At the DFT-PBEsol level, monoclinic ordered Sc0.4In0.4Al0.1Ga0.1N (Pm) shows a formation energy per atom of -0.84 eV/atom.
At the PET-MAD-S 1.6 (machine-learned potential) level, a sheet of GeSb2Se2Te2 (remark: doubtful: it includes the strain energy of another functional's geometry) shows a formation energy per atom of -0.12 eV/atom.
According to TPSS, cubic Mo6CuPt (Pm-3) (remark: doubtful: it includes the strain energy of another functional's geometry) has a formation energy per atom of 0.04 eV/atom.
At the PBE+D3(BJ) level, monoclinic BiNbCl8 (C2/m) shows a formation energy per atom of -1.17 eV/atom.
At the DFT-PBEsol level, Sc4InBAs6 (P3m1) shows a formation energy per atom of -0.44 eV/atom.
According to revPBE, monoclinic Co3IrSiGe (Pm) (remark: doubtful: it includes the strain energy of another functional's geometry) has a formation energy per atom of -0.21 eV/atom.
At the PBE+D4 level, orthorhombic Zn5Hg2SeTe6 (Imm2) (remark: doubtful: it includes the strain energy of another functional's geometry) shows a formation energy per atom of -0.33 eV/atom.
At the DFT-r2SCAN level, Ba3CaAs2O (P4/mmm) (remark: doubtful: it includes the strain energy of another functional's geometry) shows a formation energy per atom of -1.48 eV/atom.
According to DFT-PBEsol, Ge4WSnO8 (P2/m) has a formation energy per atom of -1.39 eV/atom.
According to DFT-PBE, rhombohedral ordered Sc0.8Al0.2N (R-3m) has a formation energy per atom of -1.74 eV/atom.
According to PET-OMat-S (machine-learned potential), tetragonal GeV2Te4 (I-4m2) has a formation energy per atom of -0.08 eV/atom.
At the DFT-PBEsol level, tetragonal Ba2HfPbO6 (P4/mmm) shows a formation energy per atom of -2.63 eV/atom.